Simulation summary

| Formula | Space group | Case | Method | Remark | Result | experiment |
|---|---|---|---|---|---|---|
| CaMg2Sb2 | #164 | P = 8 GPa | HSE06@PBE | - | computed band gap 1.00 eV | - |
| Gd2AsN | #123 | - | WC | - | magnetization M 3.49 μB/atom | - |
| Zr2MoAg | P4/mmm | - | PBEsol | - | lowest zone-center optical phonon frequency (negative if imaginary) 99.16 cm-1 | - |
| V8Pd | I4/mmm | - | HSE06 | - | computed band gap 0.00 eV | - |
| Zn2AlBiO6 | #146 | -1% biaxial strain parallel to (11-20) | r2SCAN | - | static relative permittivity 15.0 | - |
| Sb2S2Se | #166 | -2.25% biaxial strain parallel to (0001) | r²SCAN+D3(BJ) | without LO-TO splitting | top zone-centre optical mode 298 cm-1 | - |
| AlSI | #12 | - | rev-vdW-DF2 | - | cell volume per atom 29.5 Å3/atom | - |
| γ-Ge3N4 | - | uniaxial strain ∥ [001]: +1% | WC | - | computed band gap 2.04 eV | - |
| Ir4P4Te3S | #146 | +3% biaxial strain parallel to (0001) | r2SCAN | - | cell volume per atom 18.5 Å3/atom | - |
| MgHgCdS3 | Imm2 | - | r²SCAN+D3(BJ)-ATM | - | electron effective mass m* 0.17 m_e | - |
| B2NP | #115 | - | PBEsol | - | elastic stiffness constant C33 504.9 GPa; elastic stiffness constant C44 248.6 GPa; VRH Poisson's ratio 0.146; empirically predicted hardness H_V 32.43 GPa; longitudinal sound velocity v_l (polycrystalline) 12.71 km/s; v_t (polycrystal) 8.178 km/s | - |
| NaScOsH6 | #216 | lattice fixed to that of NaLaOsH6 | PBEsol+D3(BJ) | - | computed smallest direct gap 2.367 eV | - |
| ZrPtGe | F-43m | - | MACE-MPA-0 (machine-learned potential) | - | lowest zone-center optical phonon frequency (negative if imaginary) 171.2 cm-1 | - |
| NiPtAl2 | Fm-3m | - | r2SCAN | - | computed band gap 0.00 eV | - |
| Be3Zn2SeTe4 | R3m | -2.25% uniaxial strain along [11-20] | r²SCANh | - | computed smallest direct gap 2.150 eV | - |
| rock-salt YN | Fm-3m | +1.5% biaxial strain in the (001) plane | HISS | - | lowest zone-center optical phonon frequency (negative if imaginary) 194.7 cm-1 | - |
| MgBr2 | #166 | - | DSH | - | computed band gap 7.23 eV | MgBr2 (P-3m1): band gap 8.2 eV |
| NbIr3 | Pm-3m | +1% uniaxial strain along [111] | PBEsol | - | mean density of states in a window of roughly ±0.2 eV centred on E_F 0.398 states/eV per atom; mean Fermi velocity ⟨v_F⟩ 6.062 10⁵ m/s; energy relative to the unstrained structure 2.878 meV/atom; uniaxial stress (tension positive) 6.259 GPa | - |
| Y2AgGe | #38 | - | HSE03 | - | computed band gap 0.00 eV | - |
| HfMg5 | Cmmm | - | LDA | - | mean density of states in a window of roughly ±0.2 eV centred on E_F 0.666 states/eV per atom | - |
| Sc2CS | #160 | -1% biaxial strain parallel to (0001) | r2SCAN | - | energy relative to the unstrained structure 3.218 meV/atom; average in-plane stress (tensile positive) -3.234 GPa | - |
| Rb4PbP2 | #166 | - | PBEsol | - | formation energy from the elements -0.07 eV/atom | - |
| Mg2SnGeO6 | #12 | - | r²SCAN+D3(BJ)-ATM | doubtful | hole effective mass (harmonic mean over directions) 1.968 m_e | - |
| CaSr2Sb2 | P-3m1 | - | PET-OMAD-S (machine-learned potential) | - | formation energy from the elements -1.00 eV/atom | - |
| Ni3ZnC | #221 | - | r²SCAN-L | - | mean density of states in a window of roughly ±0.2 eV centred on E_F 0.956 states/eV per atom | - |
| CsSnBr3 | #167 | - | r2SCAN | - | formation energy from the elements -1.47 eV/atom | - |
| VFe4AlSi2 | #166 | -0.75% biaxial strain parallel to (10-10) | HSE06 | - | lowest zone-center optical phonon frequency (negative if imaginary) 229.1 cm-1 | - |
| Ga4SiO4 | #82 | - | GFN1-xTB (tight binding) | - | lowest zone-center optical phonon frequency (negative if imaginary) 76.94 cm-1 | - |
| In2Al2PAs3 | #156 | - | r2SCAN | - | ρ 4.494 g/cm³; average nearest-neighbor distance 2.472 Å; lattice parameter a 4.119 Å; c lattice constant 13.56 Å; avg. NN distance at the As site (4 neighbors) 2.541 Å | - |
| W8Hg | I4/mmm | - | HSE12s | - | cell volume per atom 16.2 Å3/atom | - |
| Mg4RhPd2Au | #166 | uniaxial strain ∥ [0001]: +2% | TM | - | mean density of states in a window of roughly ±0.2 eV centred on E_F 0.428 states/eV per atom; energy relative to the unstrained structure 3.093 meV/atom; uniaxial stress (tension positive) 3.239 GPa | - |
| HgMn3Se3Te | #156 | - | M06-SX | not the ground state | magnetization M 1.88 μB/atom | - |